First-principles data

Crystal & Case & Functional & Remark & Result \\
\hline
ZrO2 in the polar orthorhombic Pca2_1 structure with N substituted on 3.12% and F on 3.12% of the anion sites & mechanically free Zr32O60N2F2 cell, single-domain switching, spacer layers turning polar and polar layers nonpolar & r²SCAN+rVV10 & not checked against measurements & switching barrier 66.6 meV per formula unit; energy of the reversed state relative to the start, with the dopants left in place 48.3 meV per formula unit; spontaneous polarization (half the charge switched along c) 51.3 μC/cm² \\
the reaction CH3CH2OH* + Cl* → CH3CH2O* + HCl* on Mo(110) precovered with 8.0 Cl per nm² & 1.12 nm² cell & harmonic transition-state theory on rev-vdW-DF2 & this method missed its lab check on clean surfaces' barriers; the layer rearranges into a higher form than its reference, and a lower one may exist; the barrier may be too high, as the path starts above the reactants' lowest state; may be too fast, as any rise to the separated fragments isn't counted & log10 of the forward rate constant in s⁻¹ (200 °C, per site at unit coverages) -0.5; log10 of the forward rate constant in s⁻¹ (300 °C, per site at unit coverages) 1.9; log10 of the forward rate constant in s⁻¹ (400 °C, per site at unit coverages) 3.6 \\